Calculated properties

amorphous InGaZnO4 of low density (5.53 g/cm³), In atom (bonded to 5 O; 2.64 Å from the defect) at interstitial H (charge -1; as a hydroxyl; nearest metals Zn at 2.4 Å, In at 2.5 Å, In at 2.5 Å, In at 2.6 Å and Ga at 2.9 Å)
functional: HSE06 on r2SCAN geometries
remark: such values missed their lab check, which had only other elements; a learned potential made the glass; it may ionize in a larger cell; metals trap two of the electrons, and in HSE06 such forms are almost never as stable as charge +1
¹¹⁵In quadrupolar coupling constant C_Q: 361 MHz

amorphous oxide with a metal composition of In:Ga:Zn = 4:2:3, In atom (bonded to 5 O; 2.87 Å from the defect) at an O vacancy holding two H (charge 0; as two H on metals; the missing O was bonded to 2 In and 2 Ga; nearest metals Ga at 1.7 Å, Ga at 2.2 Å, In at 2.4 Å, In at 2.4 Å and Zn at 3.6 Å)
functional: HSE06 on r2SCAN geometries
remark: such values missed their lab check, which had only other elements; a learned potential made the glass
¹¹⁵In quadrupolar coupling constant C_Q: -130 MHz